Calculations on dissociation of adsorbed Ru(CH3C(O)CHC(CH2)O) into Ru* and CH3C(O)CHC(CH2)O* on Ru(10-15) with optB88-vdW//rev-vdW-DF2 (remark: the same calculation in rev-vdW-DF2 missed its lab check; no saddle, and the path may rise further) yield a peak energy of the proposed reaction pathway with respect to the adsorbed reactant of 1.06 eV. Calculations on the dissociation of adsorbed MoF6 into adsorbed MoF5 and F on F-precovered Mo(110) (7.1 F atoms per nm²) (1.12 nm² surface supercell) with optB88-vdW//rev-vdW-DF2 (remark: the same calculation in rev-vdW-DF2 missed its lab check on clean surfaces' barriers; the layer rearranges into a higher form than its reference, and a lower one may exist; an adsorbed state may be short-lived; no saddle, as the path falls straight to the products; further bonds break past the saddle) yield a peak energy of the proposed reaction pathway with respect to the adsorbed reactant of 0.07 eV. Calculations on the reaction RhCp(CO)2* → Rh(CO)2* + (Cp)* on Rh(211) with optB88-vdW//rev-vdW-DF2 (remark: the same calculation in rev-vdW-DF2 missed its lab check; a bond is so stretched that an adsorbate may be little more than its pieces; it probably has a faster way to split; no saddle was found on the path) yield a peak energy of the proposed reaction pathway with respect to the adsorbed reactant of 0.23 eV. With RPBE//rev-vdW-DF2, we obtain for hydrogen transfer from adsorbed SiH2OH to the Si-terminated (10-11) surface of hexagonal MoSi2 to form adsorbed SiHOH (remark: the surface itself rearranges; no saddle was found on the path) a peak energy of the proposed reaction pathway with respect to the adsorbed reactant of 0.03 eV.